DFT results

| Compound | Case | Method | Remark | Equilibrium defect charge state across the full band gap of Si0.25Ge0.75 [e] |
|---|---|---|---|---|
| Ge dangling bond (backed by two Ge and one Si) with added Cl near the interface of SiO2 on relaxed Si0.25Ge0.75(001) | within Si0.25Ge0.75, 0.5 Å from interface no. 2 | HISS | one site in one model; shallow levels aren't counted; a lower structure may be missing | 0.00 |